Calculations on the thallium yttrium indium bromide Tl2YInBr6 (R3) with r²SCAN with spin–orbit coupling yield a valence-band spin splitting of 0.00 meV and a SOC-induced conduction-band spin splitting of 150 meV.
Calculations on C9H13NO4 (P21) with r²SCAN+rVV10 yield a calculated E_gap of 4.26 eV.
Calculations on U2N3 (Ia-3) with r2SCAN meta-GGA yield a nitrogen electric field gradient (Vzz) of -0.73 ×10²¹ V/m², an EFG asymmetry parameter η at the N site of 0.54, a N quadrupolar coupling magnitude of 0.361 MHz and a highest nuclear quadrupole resonance frequency of nitrogen of 0.319 MHz.
With r²SCAN+rVV10, we obtain for C14H19N (P-1) a distance between the nearest hydrogen and nitrogen atoms of 1.01 angstrom, a distance between the nearest carbon and hydrogen atoms of 1.08 angstrom and a dNN(C–C) of 1.39 angstrom.
Calculations on the yttrium vanadium oxide Y3VO6 (R-3) with r²SCAN+U yield an electron effective mass in the ab plane of 34 m_0 and a me*[001] of 32 m_0.
Calculations on the 121Sb Mössbauer parameters of GdMnSbO6 (P312) with r2SCAN meta-GGA yield an isomer shift (IS) at the Sb site relative to InSb of 7.89 mm/s, a Mössbauer quadrupole coupling of antimony of -1.84 mm/s, an antimony electric field gradient (Vzz) of 4.19 ×10²¹ V/m² and an EFG asymmetry parameter η at the Sb site of 0.02.
With r²SCAN+rVV10, we obtain for the lanthanum telluride La2Te5 (Cmcm) an imaginary part of the dielectric constant due to interband transitions at 0.5 eV of 24, an imaginary part of the dielectric constant due to interband transitions at 0.75 eV of 9.1, an imaginary part of the dielectric constant due to interband transitions at 1 eV of 4.7, an imaginary part of the dielectric constant due to interband transitions at 1.25 eV of 3.1, an imaginary part of the dielectric constant due to interband transitions at 1.5 eV of 2.4 and an imaginary part of the dielectric constant due to interband transitions at 2 eV of 2.4.
Calculations on intermetallic HfFeIn5 (P4/mmm) with r2SCAN meta-GGA (remark: metallic, and in good metals electrons carry most of the heat) yield a Pugh's ratio B/G of 2.41, a longitudinal acoustic velocity of 3.71 km s⁻¹, a transverse sound velocity of 1.92 km s⁻¹, a mean sound velocity vm of 2.15 km s⁻¹, a ΘD of 231 K and a minimum lattice thermal conductivity of 0.55 W/m·K.
With HSE06 hybrid DFT, we obtain for the lithium thallium mercury bromide Li3Tl3HgBr8 (R-3m) a calculated E_gap of 2.49 eV.
With r2SCAN meta-GGA, we obtain for intermetallic CrNi4Cu (P4/mmm) an absorption cross section per unit volume of a small sphere in water from 400 to 700 nm of 13 μm²/μm³ and an absorption cross section per unit volume of a small sphere in water from 700 to 1350 nm of 3.6 μm²/μm³.
With r²SCAN+rVV10, we obtain for intermetallic K2SrCdBi2 (Pmc21) a strontium electric field gradient (Vzz) of 1.93 ×10²¹ V/m², an EFG asymmetry parameter η at the Sr site of 0.04, a Sr quadrupolar coupling magnitude of 14.2 MHz, a highest nuclear quadrupole resonance frequency of strontium of 2.37 MHz, a cadmium electric field gradient (Vzz) of -3.97 ×10²¹ V/m² and an EFG asymmetry parameter η at the Cd site of 0.97.
Calculations on the neptunium cobalt boride NpCo2B6 (Immm) with r2SCAN meta-GGA yield an unscreened plasma frequency of 2.18 eV, a vF,rms of 2.64 ×10⁵ m/s, a ρ0 × λ of 28.9 ×10⁻¹⁶ Ω m², a lowest plasma frequency ωp of 1.25 eV, a highest plasma frequency ωp in any direction of 3.27 eV and a ρλ product along the best axis of 13.4 ×10⁻¹⁶ Ω m².
With r2SCAN meta-GGA, we obtain for Sc6GaAs2 (P-62m) an occupation n_3d per Sc atom of 1.9, an occupied Sc 3d band center relative to the Fermi level of -1.82 eV, an occupation n_4s per Ga atom of 1.2, an occupied Ga 4s band center relative to the Fermi level of -6.83 eV, an occupation n_4p per Ga atom of 2.9 and an occupied Ga 4p band center relative to the Fermi level of -2.05 eV.
With r2SCAN meta-GGA, we obtain for Y4Co3Zn (Pmm2) a K0 of 63 GPa.
With HSE06 hybrid DFT, we obtain for Mn(SO4)F (C2/c) a calculated minimum direct energy gap of 1.76 eV.
Calculations on BiZnF6 (P-31c) with r2SCAN meta-GGA yield a density of states at the Fermi energy of 0.36 per eV per atom.
Calculations on BaCr2Nb2O11 (C2) with r²SCAN+U yield a shear modulus of 33.1 GPa, a modulus of elasticity in tension of 79.2 GPa, a Poisson's ratio σ of 0.20, a calculated density of 4.06 g/cm³, a bulk modulus B of 42.4 GPa and an AU of 0.16.
With r2SCAN meta-GGA, we obtain for La2Ru4Ge3P (P4mm) a worst-axis ρ0λ of 23.8 ×10⁻¹⁶ Ω m².
With r²SCAN+rVV10, we obtain for intermetallic Ba2AgAu3Bi4 (P-4m2) an unscreened plasma frequency of 3.87 eV, a vF,rms of 6.62 ×10⁵ m/s, a ρ0 × λ of 23.9 ×10⁻¹⁶ Ω m², a lowest plasma frequency ωp of 2.08 eV, a highest plasma frequency ωp in any direction of 4.50 eV and a ρλ product along the best axis of 18.1 ×10⁻¹⁶ Ω m².
Calculations on Cu3Se2F2 (P21/c) with r2SCAN meta-GGA yield a stiffness coefficient c11 of 32.4 GPa, a stiffness coefficient c12 of 32.3 GPa, a stiffness coefficient c13 of 41.2 GPa, a stiffness coefficient c22 of 89.6 GPa, a stiffness coefficient c23 of 59.2 GPa and a stiffness coefficient c33 of 174 GPa.
Calculations on the thallium copper chromium selenide Tl2CuCrSe4 (C2/c) with r²SCAN+rVV10 yield a ΔEf of -0.42 eV atom⁻¹.
Calculations on the cesium silver lutetium fluoride Cs2AgLuF6 (Fm-3m) with r²SCAN with spin–orbit coupling yield a valence-band spin splitting of 0.00 meV, a VB spin-splitting coefficient α of 0.00 eV Å, a SOC-induced conduction-band spin splitting of 0.00 meV and a spin-splitting coefficient αCB of 0.00 eV Å.
With r2SCAN meta-GGA, we obtain for intermetallic TiPdAuGa (F-43m) an unscreened Drude plasma frequency ħω_p of 4.53 eV, a lowest-energy plasmon of 13.15 eV, a percentage of solar radiation absorbed by an opaque slab of 47 %, a daylight transmission at 10 nm thickness of 23 % and an average interband dielectric loss factor ε″ over the 800–2500 nm band of 26.
With r²SCAN+rVV10, we obtain for the calcium erbium indium chloride CaErInCl6 (P-31c) a distance between the nearest erbium and chlorine atoms of 2.61 angstrom, a distance between the nearest calcium and chlorine atoms of 2.73 angstrom and a distance between the nearest indium and chlorine atoms of 3.14 angstrom.
With r²SCAN+U, we obtain for the potassium lead plutonium chloride K2PbPuCl8 (P2/m) an occupation n_5f per Pu atom of 4.8, a normalized first moment of the occupied Pu 5f projected density of states about the VBM of -2.55 eV, an occupation n_3p per Cl atom of 5.5 and a normalized first moment of the occupied Cl 3p projected density of states about the VBM of -2.01 eV.
With r2SCAN meta-GGA, we obtain for Sc3SbN2 (P63/mmc) an absorption cross section per unit volume of a small sphere in water from 400 to 700 nm of 29 μm²/μm³ and an absorption cross section per unit volume of a small sphere in water from 700 to 1350 nm of 5.0 μm²/μm³.
With r²SCAN+U+rVV10 shifted to the HSE06 gap, we obtain for Rb2VCl3F (Immm) a direct absorption edge (α = 1 μm⁻¹) of 5.53 eV, a calculated absorption onset relative to the band gap of 1.54 eV, a direct absorption edge (α = 10 μm⁻¹) of 5.85 eV, an α_dir(589 nm) of 0.00 per μm and a photovoltaic efficiency limit of a 0.5 μm film from direct optical transitions of 0.0 %.
When Se (trigonal, P3121) is measured, the hole mass is 1.4 m_e (density-of-states). With r²SCAN+rVV10, we obtain for Se (C2/c) an effective mass of holes at 12° to the ab-plane normal of 0.17 m_0, a hole effective mass along [010] of 0.46 m_0 and a hole effective mass at 12° from the a axis of 0.66 m_0.
Calculations on Au5Zn (C2/m) with r2SCAN meta-GGA yield a colour parameter L* of 87, a CIE a* of 10, a CIELAB yellow-blue coordinate b* of 24 and a CIE 1976 a,b chroma of 26.
Calculations on intermetallic Ca2Ag7Al12 (P-6) with r2SCAN meta-GGA yield an occupation n_4d per Ag atom of 9.7, an occupied Ag 4d band center relative to the Fermi level of -6.18 eV, an occupation n_3p per Al atom of 2.4 and an occupied Al 3p band center relative to the Fermi level of -3.61 eV.
With r2SCAN meta-GGA, we obtain for the ytterbium zinc osmium oxide Yb2ZnOsO6 (C2/m) an occupation n_5d per Os atom of 5.4, an occupied Os 5d band center relative to the Fermi level of -5.24 eV, an occupation n_2p per O atom of 5.0 and an occupied O 2p band center relative to the Fermi level of -4.88 eV.
With r2SCAN meta-GGA, we obtain for Sr2Zn3In4Sn (P-4m2) a calculated E_gap of 0.00 eV.